Computed values

We ran hybrid DFT (HSE06) on Ba$_2$O$_3$Sr (C2/m, monoclinic) (ordered variant in C2) and found that its heat of formation is -2.65 eV per atom.
When CdHgZn2Te4 (Pm) is calculated with PBEsol+D3(BJ) (remark: doubtful: it includes the strain energy of another functional's geometry), the heat of formation is -0.20 eV per atom.
We ran AM05 on YCr2Ge2 (I4/mmm) (remark: doubtful: it includes the strain energy of another functional's geometry) and found that its heat of formation is -0.33 eV per atom.
We ran DFT (r2SCAN) on In$_5$N$_2$P$_2$Sb (R3m, rhombohedral) and found that its heat of formation is 0.00 eV per atom.
When Al$_3$Pd$_5$ (Cmmm, orthorhombic) is calculated with r2SCAN+rVV10 (remark: doubtful: it includes the strain energy of another functional's geometry), the heat of formation is -0.84 eV per atom.
When Fe$_4$Mn$_4$Ni (I4/mmm, tetragonal) is calculated with MACE-MPA-0 (machine-learned potential), the heat of formation is 0.06 eV per atom.
We ran DFT (r2SCAN) on BiTi$_2$WZr$_4$ (Amm2, orthorhombic) and found that its heat of formation is 0.00 eV per atom.
When Mo4Au (Fmmm) is calculated with OFR2 (remark: doubtful: it includes the strain energy of another functional's geometry), the heat of formation is 0.12 eV per atom.
When Cd$_2$O$_6$Sn$_3$Zn (P4mm, tetragonal) is calculated with r2SCAN+rVV10, the heat of formation is -1.23 eV per atom.
We ran hybrid DFT (HSE06) on Ge2Mg3ZnO6 (P4mm) (remark: doubtful: it includes the strain energy of another functional's geometry) and found that its heat of formation is -1.65 eV per atom.
We ran PET-OMat-S (machine-learned potential) on BiPW (I4/mmm, tetragonal) (remark: doubtful: it includes the strain energy of another functional's geometry) and found that its heat of formation is -0.02 eV per atom.
When Al$_2$MoO$_6$ (P-31m, trigonal) is calculated with hybrid DFT (HSE06), the heat of formation is -2.53 eV per atom.